Calculated properties

## aqueous cleavage of the Hf-N bond of Hf(NH2)3-NHHf(NH2)3 (a cluster model of a nitrogen-rich nitride of Hf) by OH⁻, 3 additional explicit water molecules, 1 M etchant, hydrolysis
B3LYP-D4/C-PCM results
remark: this method missed its lab check; the metal has fewer neighbors than in many solids, so may react far more easily than its film; the metal may hold too few waters; ωB97M-V's barriers on metals are below measured ones; forms with a further bridge, which can be much lower, were left out
Gibbs energy rise at 25 °C (between the two points that set ωB97M-V's barrier): 39.2 kJ/mol

## aqueous reaction Al(OH)2(H2O)-OSi(OH)3 + F⁻ (Al–O cleavage, Al silicate cluster model), 3 extra explicit H2O, [etchant] = 1 M, incoming ligand coordinates to the metal first
B3LYP-D4/C-PCM results
remark: this method missed its lab check; the metal has fewer neighbors than in many solids, so may react far more easily than its film; the metal may hold too few waters; ωB97M-V's barriers on metals are below measured ones; forms with a further bridge, which can be much lower, were left out
Gibbs energy rise at 25 °C (between the two points that set ωB97M-V's barrier): 68.2 kJ/mol

## Ge-Si scission by HF with HCl (aqueous, SiGe modeled as the cluster Ge(SiH3)(OH)2-SiH3), extra explicit H2O: 3, etchant: 1 mol/L, preassociated, mechanism: associative
B3LYP-D4/C-PCM results
remark: this method missed its lab check; ωB97M-V's barriers for Ge and SiGe are far above those from measured etch rates
Gibbs energy rise at 25 °C (between the two points that set ωB97M-V's barrier): 156.4 kJ/mol

## H2O2-mediated oxidation of the SiGe model compound Ge(SiH3)2F–H at the Ge–H bond in water, multistep oxidation in 1 M etchant with 3 extra explicit solvent waters
B3LYP-D4/C-PCM results
remark: this method missed its lab check; ωB97M-V's barriers for Ge and SiGe are far above those from measured etch rates
Gibbs energy rise at 25 °C (between the two points that set ωB97M-V's barrier): 126.6 kJ/mol

## Si–N bond cleavage by aqueous NH2O⁻ in the silicon nitride cluster model Si(NHSiH3)3-NH2, 3 extra explicit H2O, [etchant] = 1 M, associative pathway
B3LYP-D4/C-PCM results
remark: this method missed its lab check; a lower path may exist; ωB97M-V's Si-N barriers are far below those from measured etch rates
Gibbs energy rise at 25 °C (between the two points that set ωB97M-V's barrier): 90.9 kJ/mol

## Si(CH3)2(OH)–CH3 + H3O⁺(aq) (Si–C acid hydrolysis, low-k OSG cluster model), 1 M etchant, +3 explicit H2O, dissociative route
B3LYP-D4/C-PCM results
remark: this method missed its lab check; probably too high, as the hydronium must stay beside the bond
Gibbs energy rise at 25 °C (between the two points that set ωB97M-V's barrier): 157.6 kJ/mol

## aqueous Si–Si bond cleavage in Si(OH)3-SiH3 (a cluster model of silicon) by H2O with the assistance of NH3, 3 extra explicit H2O, [etchant] = 1 M, associative pathway
B3LYP-D4/C-PCM results
remark: this method missed its lab check
Gibbs energy rise at 25 °C (between the two points that set ωB97M-V's barrier): 63.0 kJ/mol

## H2SO4-assisted SiF3-NHSiH3 + H2O reaction (aqueous Si–N cleavage, silicon nitride cluster model), extra explicit H2O: 3, etchant: 1 mol/L, preassociated, mechanism: associative
B3LYP-D4/C-PCM results
remark: this method missed its lab check; rough, as its top isn't a saddle; ωB97M-V's Si-N barriers are far below those from measured etch rates
Gibbs energy rise at 25 °C (between the two points that set ωB97M-V's barrier): 39.7 kJ/mol

## the aqueous cleavage of the Si-O bond of Si(C2H5)(OH)2-OSiH3 (a cluster model of a low-k film or a silane's monolayer) by HF2⁻, 3 further explicit waters, etchant at 1 mol/L, associative path
B3LYP-D4/C-PCM results
remark: this method missed its lab check; a lower path may exist
Gibbs energy rise at 25 °C (between the two points that set ωB97M-V's barrier): 72.3 kJ/mol

## the aqueous cleavage of the Si-O bond of SiF2-O in the ring SiF2O(SiH2O)4 (a cluster model of SiO2) by F⁻, 3 further explicit waters, etchant at 1 mol/L, associative path
B3LYP-D4/C-PCM results
remark: this method missed its lab check
Gibbs energy rise at 25 °C (between the two points that set ωB97M-V's barrier): 50.8 kJ/mol

## Si-O bond-breaking step in wet etching of SiO2 (modeled by the Si(OH)3-OSi(OH)3 cluster) by liquid water, associative reaction in pure water with 4 more waters included explicitly
B3LYP-D4/C-PCM results
remark: this method missed its lab check
Gibbs energy rise at 25 °C (between the two points that set ωB97M-V's barrier): 75.8 kJ/mol

## Si-O bond-breaking step in wet etching of SiO2 (modeled by the Si(OSiH3)3-OSiH3 cluster) by liquid water, associative reaction in pure water with 3 more waters included explicitly
B3LYP-D4/C-PCM results
remark: this method missed its lab check
Gibbs energy rise at 25 °C (between the two points that set ωB97M-V's barrier): 95.9 kJ/mol

## reaction of H3PO4 with Ge(OH)3–OGe(OH)3 (model compound for GeO2) that cleaves the Ge–O linkage in aqueous solution, 3 extra explicit H2O, [etchant] = 1 M, associative pathway
B3LYP-D4/C-PCM results
remark: this method missed its lab check
Gibbs energy rise at 25 °C (between the two points that set ωB97M-V's barrier): 21.4 kJ/mol

## oxidation of the Si–Ge bond in SiGe (modeled by the cluster SiH2(GeH3)-GeH3) by H2O2 combined with HF in aqueous solution, one-step oxidation mechanism, with 3 additional explicit waters, etchant as a preformed complex at 1 M
B3LYP-D4/C-PCM results
remark: this method missed its lab check; ωB97M-V's barriers for Ge and SiGe are far above those from measured etch rates
Gibbs energy rise at 25 °C (between the two points that set ωB97M-V's barrier): 119.4 kJ/mol

## aqueous Si–O hydrolysis (cluster: Si(OH)F2-OSiH3, model for: SiO2, reagent: H2O, assisting species: H3PO4), 3 extra explicit H2O, [etchant] = 1 M, associative pathway
B3LYP-D4/C-PCM results
remark: this method missed its lab check
Gibbs energy rise at 25 °C (between the two points that set ωB97M-V's barrier): 54.7 kJ/mol

## the aqueous cleavage of the Si-O bond of Si(CH3)3-OSiH3 (a cluster model of a low-k organosilicate) by H2PO4⁻, 3 further explicit waters, etchant at 1 mol/L, direct path with no adduct
B3LYP-D4/C-PCM results
remark: this method missed its lab check
Gibbs energy rise at 25 °C (between the two points that set ωB97M-V's barrier): 122.8 kJ/mol

## aqueous cleavage of the Si-As bond of SiH2(OH)-AsH2 (a cluster model of arsenic-doped silicon) by OH⁻, 3 extra explicit H2O, [etchant] = 1 M, associative pathway
B3LYP-D4/C-PCM results
remark: this method missed its lab check
Gibbs energy rise at 25 °C (between the two points that set ωB97M-V's barrier): 61.0 kJ/mol

## the aqueous oxidation of the Si-Si bond of SiH2(OH)-Si(OH)3 (a cluster model of silicon) by peracetic acid, 3 further explicit waters, etchant at 1 mol/L, multistep oxidation
B3LYP-D4/C-PCM results
remark: this method missed its lab check
Gibbs energy rise at 25 °C (between the two points that set ωB97M-V's barrier): 64.6 kJ/mol

## tin-oxo resist model compound Sn(CH3)(OH)2-OSn(OH)2CH3 undergoing Sn–O cleavage by HBr in aqueous medium, with 3 extra waters treated explicitly, 1 mol L⁻¹ preassembled etchant, metal first coordinates the incoming group
B3LYP-D4/C-PCM results
remark: this method missed its lab check; rough, as its top isn't a saddle; the metal has fewer neighbors than in many solids, so may react far more easily than its film; the metal may hold too few waters; ωB97M-V's barriers on metals are below measured ones; forms with a further bridge, which can be much lower, were left out
Gibbs energy rise at 25 °C (between the two points that set ωB97M-V's barrier): 41.0 kJ/mol

## Si–C scission (cluster: Si(OH)2F-CH3, model for: low-k SiCOH, etchant: aq. F⁻), 3 extra explicit H2O, [etchant] = 1 M, associative pathway
B3LYP-D4/C-PCM results
remark: this method missed its lab check
Gibbs energy rise at 25 °C (between the two points that set ωB97M-V's barrier): 192.5 kJ/mol

## Si–Ge bond cleavage in SiH3-GeH3 (a cluster model of SiGe) by HF2⁻ in aqueous solution, 3 extra explicit H2O, [etchant] = 1 M, associative pathway
B3LYP-D4/C-PCM results
remark: this method missed its lab check; ωB97M-V's barriers for Ge and SiGe are far above those from measured etch rates
Gibbs energy rise at 25 °C (between the two points that set ωB97M-V's barrier): 94.7 kJ/mol

## Si(SiH3)(SnH3)(OH)-SiH3/HF2⁻ etch reaction (SiGeSn cluster model, Si-Si bond breaking, aqueous), 3 extra explicit H2O, [etchant] = 1 M, associative pathway
B3LYP-D4/C-PCM results
remark: this method missed its lab check; B3LYP-D4 and ωB97M-V disagree, so the saddle may be misplaced
Gibbs energy rise at 25 °C (between the two points that set ωB97M-V's barrier): 119.0 kJ/mol

## the aqueous oxidation of the Si-H bond of SiH2(GeH3)-H (a cluster model of SiGe) by peracetic acid, 3 further explicit waters, etchant at 1 mol/L, multistep oxidation
B3LYP-D4/C-PCM results
remark: this method missed its lab check
Gibbs energy rise at 25 °C (between the two points that set ωB97M-V's barrier): 119.5 kJ/mol

## aqueous cleavage of the Hf-O bond of Hf(OH)3-OZr(OH)3 (a cluster model of doped or mixed HfO2) by HF2⁻, 3 extra explicit H2O, [etchant] = 1 M, incoming ligand coordinates to the metal first
B3LYP-D4/C-PCM results
remark: this method missed its lab check; the metal has fewer neighbors than in many solids, so may react far more easily than its film; the metal may hold too few waters; ωB97M-V's barriers on metals are below measured ones; forms with a further bridge, which can be much lower, were left out
Gibbs energy rise at 25 °C (between the two points that set ωB97M-V's barrier): 51.4 kJ/mol